Calculated properties

HSE predicts that hexagonal CsMo$_3$Te$_3$ (cesium molybdenum telluride) (P6$_3$/m) has a calculated E$_g$ of 0.00 eV.
r²SCAN gives MgFeS2 (P4/mmm) a calculated E$_g$ of 0.23 eV.
GGA-PBE predicts that monoclinic YHfNbO$_6$ (yttrium hafnium niobium oxide) (Pc) has a calculated E$_g$ of 3.46 eV.
HSE gives orthorhombic AgCa$_2$YSe$_4$ (silver calcium yttrium selenide) (Cmmm) a calculated E$_g$ of 2.64 eV.
GW (G0W0 from r2SCAN) gives dolomite CaMg(CO3)2 (R-3) (start: r²SCAN) a calculated E$_g$ of 9.08 eV.
HSE gives triclinic KSi$_2$BS$_6$ (P1) a calculated E$_g$ of 4.14 eV.
HSE predicts that rhombohedral NaLaSe$_2$ (sodium lanthanum selenide) (R-3m) has a calculated E$_g$ of 2.81 eV.
r2SCAN+U+rVV10 predicts that V2OF2 (C2/c) has a calculated E$_g$ of 1.66 eV.
HSE predicts that hexagonal NaBeAs (sodium beryllium arsenide) (P-6m2) has a calculated E$_g$ of 1.01 eV.
r²SCAN gives cubic Ti$_3$VC$_4$ (titanium vanadium carbide) (Pm-3m) a calculated E$_g$ of 0.00 eV.
r²SCAN predicts that cubic Sr$_2$ZrGeO$_6$ (Fm-3m) has a calculated E$_g$ of 4.84 eV.
an optimally tuned hybrid predicts that orthorhombic NaLiSi$_3$O$_7$ (C222$_1$) has a calculated E$_g$ of 8.60 eV.